ωB97X-D3(BJ) gives the Sn(OH)3Cl + H2O → Sn(OH)4 + HCl TS (protolysis, gas phase) (singlet path) a Sn-Cl distance (breaking bond) of 3.07 Å, a Sn-Cl Mayer bond order (breaking bond) of 0.27, a H-O distance (breaking bond) of 1.30 Å, a H-O Mayer bond order (breaking bond) of 0.32, a Sn-O distance (forming bond) of 2.03 Å and a Sn-O Mayer bond order (forming bond) of 0.70.